With ωB97X-D3(BJ), we obtain for the reactant complex of the gas-phase protolysis WO(CH3O)F3 + CH3OH → WO(CH3O)2F2 + HF (singlet) a W–F distance (bond broken in the reaction) of 1.89 Å, a MBO of the W–F bond that breaks in the reaction of 0.93, a H–O distance (bond broken in the reaction) of 0.97 Å, a MBO of the H–O bond that breaks in the reaction of 0.94, a W–O distance (bond formed in the reaction) of 2.40 Å and a Mayer bond index of the W-O bond that the reaction creates of 0.23.